Formula & Symmetry & System & Theory & Remark & Result \\
\hline
amorphous InGaZnO$_4$ with a low mass density of 5.53 g cm⁻³ & - & Ga atom (neighbours O at 1.80, 1.91, 1.94 and 1.95 Å; nearest metal Zn at 2.79 Å; 2.25 Å from the defect) at an O vacancy holding two H (charge +1; as two H on metals; the missing O was bonded to 2 In, 1 Ga and 1 Zn; nearest metals Ga at 1.7 Å, Zn at 2.0 Å, In at 2.6 Å, In at 2.9 Å and Ga at 3.1 Å) & HSE06 on r2SCAN geometries & a learned potential made the glass; the structure isn't a minimum in HSE06; this method's Ga and In couplings were 30 to 70% too small in two measured radicals; the isotropic part lacks core polarization; this form is never the stable one in HSE06 & isotropic hyperfine coupling a$_{iso}$ of gallium-69 -76.1 MHz; gallium-69 principal hyperfine value of least magnitude -61.9 MHz; ⁶⁹Ga hyperfine coupling A$_{yy}$ (intermediate-magnitude principal value) -82.6 MHz; gallium-69 principal hyperfine parameter A of largest magnitude -83.9 MHz \\
chlorine substituted on the Cu sublattice at the symmetric (101)[010] tilt grain boundary in θ-CuAl$_2$ & - & 4.34 solute atoms/nm² & r2SCAN & a lower structure of the clean boundary exists; the solute changed the boundary's structure & closest Cl-Al approach 2.31 Å; Δδ$_n$ (normal expansion, relative to clean GB) 0.50 Å \\
alpha-Al2O3 & R-3c & Sb on Al's site, net spin 1 μB at charge -3 and 0 μB at charge -4, in a metastable form at charge -3 & r2SCAN & one charge is never the lowest (negative U); an unsure charge correction; such energies were too low in their lab check & vertical photoionization energy for electron emission from charge state -4 2.07 eV; vertical PL energy, valence band hole captured by the defect at q = -4 5.08 eV \\
gas-phase AlH(OSiH$_3$) fragmenting into Al(OSiH$_3$) and atomic hydrogen & - & - & B2GP-PLYP-D3(BJ)//ωB97X-D3(BJ) & not checked against measurements & BDE(0 K) 1.40 eV \\
amorphous Ga-Zn oxide (Ga:Zn = 2:1) & - & Ga atom (bonded to 4 O; 3.82 Å from the defect) at an O vacancy (charge 0; the missing O was bonded to 3 Ga; nearest metals Ga at 1.4 Å, Ga at 1.6 Å, Ga at 2.3 Å, Zn at 3.2 Å and Ga at 3.3 Å) & r2SCAN & such values missed their lab check; a learned potential made the glass & NQCC C_Q for Ga-71 23.8 MHz; η (EFG) 0.78 \\
interstitial O at the asymmetric 61.9° grain boundary (1 -5 5)/(-7 -1 1) (Σ17) in bcc Mo & - & site ranked 13 of 60 from the most stable by a learned potential, 0.71 solute atoms per nm² & PBEsol + Landauer transport & the same calculation in r2SCAN missed its lab check on pure metals' clean boundaries & segregation-induced change in GB specific resistance 0.051 fΩ m²; RA 0.950 fΩ m²; mean probability of electron backscattering into the (1 $\bar{5}$ 5) grain for incidence from that grain 53.0 %; mean probability of electron backscattering into the ($\bar{7}$ $\bar{1}$ 1) grain for incidence from that grain 55.3 %; Landauer–Büttiker conductance per unit area 0.5701 ×10¹⁵ S/m² \\
molybdenum phosphide MoP & P$\bar{6}$m2 & free-standing 0.48 nm diameter [2-1-10] nanowire, longitudinal transport at 300 K, one 4-atom Mo$_2$P$_2$ unit per period & PBEsol + non-self-consistent spin-orbit coupling on rescaled r2SCAN geometries & not checked against measurements & ballistic conductance 2.15 G₀; ballistic conductance per unit cross-sectional area 0.946 ×10¹⁵ S/m²; ballistic conductance per unit area relative to bulk 1.51; σ/σ$_{bulk}$ in the constant relaxation time approximation with τ = τ$_{bulk}$ 0.617 \\
reaction Ru(dmbd)(CO)3(g) + 6 AlH3(N(CH3)3)(g) → RuAl6(s) + dmbd(g) + 6 N(CH3)3(g) + 3 CO(g) + 9 H2(g) & - & dmbd: 2,3-dimethylbutadiene & ωB97M(2) with measured sublimation enthalpies and rev-vdW-DF2's formation energy of the solid & the same calculation in ωB97M-V missed its lab check & ΔH(298 K) of reaction 1.16 eV \\
bare monoclinic HfO2(-111) & - & O atom (bonded to Mo, and to Hf of the surface) of intact adsorbed MoO2Cl2, coverage 0.76 per nm² & r2SCAN ΔSCF on r2SCAN+rVV10 geometries & its lab check passed, but had no case like this & O 1s BE (vs. E$_{vac}$ of the adsorbate-free surface, one-point calibration to experiment) 536.05 eV; oxygen 1s core-electron binding energy shift (ΔCEBE) from the same level in the substrate 0.56 eV; O 1s core-level shift excluding final-state screening, relative to the same line of the substrate 0.81 eV; relaxation contribution to the O 1s chemical shift with respect to the substrate peak -0.25 eV \\
gas-phase dissociation MoCl3(PMe3)2 → MoCl2(PMe3)2 + Cl & - & - & B2GP-PLYP-D3(BJ)//ωB97X-D3(BJ) & not checked against measurements; a ground state's spin is unsure & BDE(0 K) 3.70 eV \\
C1 Si1 & P6$_3$mc & Tl on Si's site at the triple Shockley stacking fault (5,3) on (0001), 4H polytype, Zhdanov symbol read towards the Si-terminated face, charge state q = -1 & PBEsol on rescaled r2SCAN geometries (VASP) & not checked against measurements; uncertain by about 0.01 eV from the potential step across the fault & segregation energy (on the site nearest the fault plane, negative if bound, from the bulk's hexagonal site, from the side of the polar fault on which the guest's energy is lower) 0.127 eV; segregation energy (on the lowest site near the fault, negative if bound, from the bulk's hexagonal site, from the side of the polar fault on which the guest's energy is lower) 0.052 eV \\
the reaction tmm* + O* → CH2C(CH)CH2* + OH* on Ru(10-11) & - & tmm: trimethylenemethane & optB88-vdW//rev-vdW-DF2 & not checked against measurements & Δ$_r$E for separately adsorbed species 0.51 eV \\
elementary step MoOCl$_4$* → MoCl$_4$* + O* on Si-terminated MoSi$_2$(112) (tetragonal phase) at an initial O* coverage of 12.1 nm⁻² & - & lateral cell area: 1.24 nm² & harmonic transition-state theory on r2SCAN+rVV10//rev-vdW-DF2 & the same calculation in rev-vdW-DF2 missed its lab check on clean surfaces' barriers; the layer has a lower arrangement that the search missed; the barrier may be too high, as the path starts above the reactants' lowest state; the surface itself rearranges; may include a further rebuilding of the surface; may be too fast, as any rise to the separated fragments isn't counted & log10 γ (reaction probability per gas-phase collision with the surface, no blocking by the layer, 300 °C) -5.0 \\
α-quartz SiO$_2$ & P3$_2$21 & As$_{Si}$–S$_{O}$ center, q = -1 & r2SCAN & - & q$_{Bader}$(O) for one atom 4.5 Å from the defect center -1.62 e \\
α-Ta & - & F$_{i}$ migration, path: the lowest for long-range travel & PBEsol & this method missed its lab check & minimum eigenvalue of ΔP$_{ij}$ = P$_{ij}$(saddle) − ⟨P$_{ij}$(ground state)⟩, averaged over orientations, P being the elastic dipole tensor (positive for expansion) 0.6 eV; intermediate principal value of the saddle-point elastic dipole tensor relative to the orientation-averaged ground state (positive = expansive) 2.6 eV; largest eigenvalue of ΔP$_{ij}$ = P$_{ij}$(saddle) − ⟨P$_{ij}$(ground state)⟩ averaged over orientations (positive for lattice expansion) 2.6 eV \\
aluminum nitride AlN & P6$_3$mc & recoiling N atom, wurtzite, PKA bonded to 4 Al, 192-atom supercell at 0 K, launched away from a bonded neighbor about 3° off that bond axis, 68° from the direction to a bonded neighbor, 106° from the c axis, impact parameter 1.4 Å with the N atom 4.1 Å ahead, single trajectory at a PKA energy of 22.6 eV & RPBE on r2SCAN geometries & not checked against measurements & total formation energy of the relaxed residual defects 9.29 eV \\